In2GeF6 in C2/m | GGA-PBEsol | formation energy: -2.13 eV per atom
Zr2FeCo2 in Immm | r²SCAN (remark: doubtful: it includes the strain energy of another functional's geometry) | formation energy: -0.18 eV per atom
1T-TaTe2 in P-3m1 | SevenNet-0 (machine-learned potential) (remark: doubtful: it includes the strain energy of another functional's geometry) | formation energy: -0.38 eV per atom
orthorhombic CrSn2 in Fddd | GGA-PBEsol | formation energy: 0.08 eV per atom
tetragonal Cs3FO4 in I4/mmm | SevenNet-0 (machine-learned potential) | formation energy: -1.32 eV per atom
cubic Au6Ca2In in Fm-3m | PET-MAD-S 1.6 (machine-learned potential) | formation energy: -0.52 eV per atom
NiCu3Al3 in R3m | GGA-PBEsol | formation energy: -0.18 eV per atom
trigonal AlCuF6Rb in P312 | r²SCAN | formation energy: -3.00 eV per atom
rhombohedral C2Ga13 in R-3m | GGA-PBEsol | formation energy: 0.21 eV per atom
monoclinic Pb2S3Sn4Te3 in P2/m | LDA (remark: doubtful: it includes the strain energy of another functional's geometry) | formation energy: -0.32 eV per atom
cubic NbTaW2 in Fm-3m | r²SCAN | formation energy: -0.07 eV per atom
tetragonal AgMo4 in I4/m | HSE06 | formation energy: 0.45 eV per atom